Rb₅PSe₄Cl₂ (Amm2) by HSE06 -> calculated smallest direct gap 2.86 eV, calculated energy gap including spin-orbit interaction 2.84 eV
La₂Au₄Zn₃In (P-4m2) by r²SCAN -> mean Bader basin volume V_Bader of La 23.0 Å3, mean Bader basin volume V_Bader of Au 26.0 Å3, mean Bader basin volume V_Bader of Zn 15.0 Å3, mean Bader basin volume V_Bader of In 20.4 Å3
Ag₃Zn₂Al (P4/mmm) by r²SCAN -> E_f -0.02 eV/atom
Sr₂PbTe₃ (Immm) by r²SCAN+rVV10 -> calculated smallest direct gap 1.98 eV, calculated energy gap including spin-orbit interaction 1.55 eV
Ti₄Mo₃Zn (Pmmm) by r²SCAN -> resistivity × MFP, worst axis 16.5 ×10⁻¹⁶ Ω m²
Fe₃RhAs₄ (Pm) by r²SCAN -> mean atoms-in-molecules (AIM) charge on Fe 0.53 e, mean atoms-in-molecules (AIM) charge on Rh -0.15 e, mean atoms-in-molecules (AIM) charge on As -0.36 e
SrCu₂Si₂ (I4/mmm) by r²SCAN (remark: metallic, and in good metals electrons carry most of the heat) -> electronic thermal conductivity LσT at 300 K (Wiedemann–Franz) 73 W/m-K, ratio of bulk to shear moduli (K/G) 1.49, P-wave velocity VP 5.79 km s⁻¹, sound velocity vT (shear mode) 3.45 km s⁻¹, average elastic wave velocity vm 3.81 km s⁻¹, Debye temp. 439 K, minimum lattice thermal conductivity κ_min 1.1 W/m-K
CaYRh₄Ge₄ (P4/mmm) by r²SCAN -> Rh–Ge nearest-neighbor distance 2.43 Å, Y–Ge nearest-neighbor distance 3.18 Å, Ca–Ge nearest-neighbor distance 3.20 Å
PdPt5 (Cmmm) by r²SCAN -> σ_abs/V for a small spherical nanoparticle in water at λ = 400–700 nm 11 μm²/μm³, σ_abs/V for a small spherical nanoparticle in water at λ = 700–1350 nm 1.4 μm²/μm³
CaMg2Ga (P4/nmm) by r²SCAN -> interband contribution to ε2 at 0.5 eV 23, interband contribution to ε2 at 0.75 eV 30, interband contribution to ε2 at 1 eV 43, interband contribution to ε2 at 1.25 eV 43, interband contribution to ε2 at 1.5 eV 34, interband contribution to ε2 at 2 eV 21
ZnAlF₅ (C2/c) by r²SCAN -> hole mass parallel to the c-axis 5.8 mₑ, hole effective mass along b 27 mₑ, hole effective mass along a* 39 mₑ
C₁₄H₆S₄ (C2/c) by r²SCAN+rVV10 shifted to the HSE06 gap -> refractive index in the long-wavelength limit 2.13, ε_inf 4.53, refractive index n (λ = 589 nm) 2.31, optical birefringence (λ → ∞) 0.250, Δn at 589 nm 0.305, Abbe number Vd 5.9
RaAcAgS₃ (C2/m) by r²SCAN+rVV10 shifted to the HSE06 gap -> n (λ = 589 nm, E nearly ⊥ bc) 2.44, 589 nm refractive index for polarization 4° off the c-axis 2.51, refractive index n along [010] at λ = 589 nm 2.54
SrY₂Ag (P4mm) by r²SCAN -> mean Bader basin volume V_Bader of Sr 24.9 Å3, mean Bader basin volume V_Bader of Y 33.2 Å3, mean Bader basin volume V_Bader of Ag 36.7 Å3
ordered Hf₀.₅Zr₁.₅Si (Fmm2) by r²SCAN -> E_f -0.81 eV/atom
MgCo₂Sn₄ (R-3m) by r²SCAN -> bulk elastic modulus 83 GPa
NbPt₈Ga₂ (C2/m) by r²SCAN -> plasma frequency 2.97 eV, root-mean-square Fermi velocity 2.67 ×10⁵ m/s, product of resistivity and mean free path 16.9 ×10⁻¹⁶ Ω m², smallest principal plasma frequency 2.69 eV, maximum Drude plasma frequency 3.12 eV, best-axis ρλ 14.8 ×10⁻¹⁶ Ω m²
LiZnAlF₆ (P-31c) by r²SCAN -> rate of change of the band gap with pressure 43.5 meV/GPa, calculated bandgap volume deformation potential αV -2.37 eV, calculated direct-gap volume deformation potential aV -2.37 eV, bulk modulus (K) 54.4 GPa
Zn₂Fe₃VO₈ (C2/m) by r²SCAN+U -> shear modulus of elasticity 72.4 GPa, modulus of elasticity 192 GPa, Poisson ratio 0.33, ρ_calc 5.28 g/cm³, bulk modulus (K) 185 GPa, elastic anisotropy index Aᵁ 0.38
Ca₂Mg₃Rh (R-3m) by r²SCAN -> interband contribution to ε2 at 3 eV 6.6, interband contribution to ε2 at 5 eV 2.9
tetragonal CsAuI₃ perovskite by r²SCAN+rVV10 -> average electron effective mass 0.20 mₑ
Fr₃Rh₂H₉ (P6₃/mmc) by r²SCAN -> mean Bader basin volume V_Bader of Fr 44.0 Å3, mean Bader basin volume V_Bader of Rh 18.8 Å3, mean Bader basin volume V_Bader of H 10.0 Å3
Ba₂Pd₅Ge₃ (Ibam) by r²SCAN -> DOS at the Fermi level 0.58 per eV per atom
MgZrSb₂ (P-3m1) by r²SCAN+rVV10 -> DOS at the Fermi level 0.32 per eV per atom
Co(BrO₄)₂·6H₂O (P-3m1) by r²SCAN+rVV10 -> magnetization M 0.10 μB/atom
Ni₉Al₃C (P4/mmm) by r²SCAN -> L* (CIELAB colour) 79, CIELAB a* 3, CIELAB b* 4, chroma C* 5
Pd₈Sn₂P (C2/m) by r²SCAN -> 3p orbital population per P atom (occupied states) 3.4, occupied P 3p band center relative to the Fermi level -5.23 eV
LaNiPdAl (P-3m1) by r²SCAN -> V/N 19.7 Å³/atom
CaMgAl (Amm2) by r²SCAN -> spectral extent of optical hyperbolicity 0.00 eV, average interband ε₂ between 800 and 2500 nm 52
Mn5Si3-type Zr5Si3 (P63/mcm) by r²SCAN -> σ_abs/V for a small spherical nanoparticle in water at λ = 400–700 nm 14 μm²/μm³, σ_abs/V for a small spherical nanoparticle in water at λ = 700–1350 nm 4.7 μm²/μm³
ordered CuIn₀.₅Al₀.₅SeS (C2) by HSE06 -> calculated bandgap energy 1.74 eV
Sr₃NiScO₆ (C2/c) by r²SCAN+U -> 3d orbital population per Ni atom (occupied states) 8.1, VBM-referenced center of mass of the occupied Ni 3d partial DOS -3.59 eV, 3d orbital population per Sc atom (occupied states) 1.3, VBM-referenced center of mass of the occupied Sc 3d partial DOS -2.77 eV, 2p orbital population per O atom (occupied states) 5.2, VBM-referenced center of mass of the occupied O 2p partial DOS -2.36 eV